Crystal & Symmetry & System & Functional & Result \\
\hline
BiSnSbO$_{6}$ & P312, No. 149 & 121Sb Mössbauer resonance & r²SCAN & isomer shift (IS) at the Sb site relative to InSb 7.86 mm/s; Sb quadrupole coupling constant -1.87 mm/s; electric field gradient (EFG) V$_{zz}$ at antimony nuclei 4.27 ×10²¹ V/m²; EFG asymmetry parameter η at the Sb site 0.00 \\
GdScO3 & P63/mmc & - & r²SCAN & splitting between the top valence band and the next same-spin band 0.14 eV \\
C$_{14}$H$_{12}$CuN$_{6}$O$_{2}$S$_{2}$ & P$\bar{1}$, No. 2 & - & r2SCAN+rVV10 & computed E$_{g}$^dir 1.24 eV \\
Rb2CuAlP2 & Ibam & - & r2SCAN+rVV10 shifted to the HSE06 gap & n(0) 2.69; ε$_{inf}$ 7.25; refractive index at a wavelength of 589 nm 3.09; Δn(λ → ∞) 0.181; birefringence value (Δn) at λ = 589 nm 0.332; threshold energy for direct absorption of 1 per micrometer 2.17 eV \\
CaLaAlO$_{4}$ & I4mm, No. 107 & - & r²SCAN & La NQCC (absolute value) 62.4 MHz; La NQR frequency ν$_{NQR}$ (highest line) 13.4 MHz; electric field gradient (EFG) V$_{zz}$ at aluminum nuclei 1.82 ×10²¹ V/m²; EFG asymmetry parameter η at the Al site 0.00; Al NQCC (absolute value) 6.45 MHz; Al NQR frequency ν$_{NQR}$ (highest line) 1.93 MHz \\
PdPtB & P2/m & - & r²SCAN & 4d orbital population per Pd atom (occupied states) 9.2; barycentre of the filled part of the Pd 4d band referenced to the Fermi energy -3.34 eV; 5d orbital population per Pt atom (occupied states) 8.9; barycentre of the filled part of the Pt 5d band referenced to the Fermi energy -3.78 eV; 2p orbital population per B atom (occupied states) 2.4; barycentre of the filled part of the B 2p band referenced to the Fermi energy -5.04 eV \\
Mg2FeCo3 & R-3m & - & r²SCAN & electric field gradient (EFG) V$_{zz}$ at cobalt nuclei -4.37 ×10²¹ V/m²; EFG asymmetry parameter η at the Co site 0.10; Co NQCC (absolute value) 44.4 MHz; Co NQR frequency ν$_{NQR}$ (highest line) 9.51 MHz \\
YZrCu & Cmcm, No. 63 & - & r²SCAN & optical absorption per unit volume of a small spherical particle in water between 400 and 700 nm 18 μm²/μm³; optical absorption per unit volume of a small spherical particle in water between 700 and 1350 nm 5.7 μm²/μm³ \\
Pd3S2 & C2/c & - & r²SCAN & interband ε$_{2}$ at 0.5 eV 73; interband ε$_{2}$ at 0.75 eV 35; interband ε$_{2}$ at 1 eV 28; interband ε$_{2}$ at 1.25 eV 28; interband ε$_{2}$ at 1.5 eV 26; interband ε$_{2}$ at 2 eV 15 \\
Sr$_{4}$Fe$_{3}$InO$_{12}$ & Im$\bar{3}$m, No. 229 & - & r2SCAN+U & interband ε$_{2}$ at 3 eV 7.3; interband ε$_{2}$ at 5 eV 1.4 \\
Ra$_{2}$FeThO$_{6}$ & Fm$\bar{3}$m, No. 225 & - & r2SCAN+U & abs(m$_{spin}$) on Fe (SOC) 3.72 μ_B; spin contribution to the total magnetic moment with SOC 4.03 μB per formula unit \\
AgInI2 & C2/m & - & r2SCAN+rVV10 shifted to the HSE06 gap & n(0) 2.46; ε$_{inf}$ 6.03; refractive index at a wavelength of 589 nm 2.71; Δn(λ → ∞) 0.121; birefringence value (Δn) at λ = 589 nm 0.238; threshold energy for direct absorption of 1 per micrometer 2.38 eV \\
C$_{6}$H$_{10}$Ba$_{2}$O$_{12}$S$_{2}$ & P2$_{1}$/m, No. 11 & - & r2SCAN+rVV10 & m$_{e}$* 5.10 m₀ \\
beta-CrAsO$_{4}$ & - & - & r2SCAN+U & VBM offset between the two spin channels 1.03 eV; fully spin-polarised energy range at the bottom of the conduction band 0.62 eV \\
Mg$_{6}$Sn$_{2}$N & Fm$\bar{3}$m, No. 225 & - & r²SCAN & bulk modulus K 59 GPa \\
SrCaCoO$_{4}$ & P$\bar{1}$, No. 2 & - & r2SCAN+U & 3d orbital population per Co atom (occupied states) 6.7; centre of gravity of the occupied Co 3d states with respect to the top of the valence band -5.03 eV; 2p orbital population per O atom (occupied states) 5.1; centre of gravity of the occupied O 2p states with respect to the top of the valence band -1.99 eV \\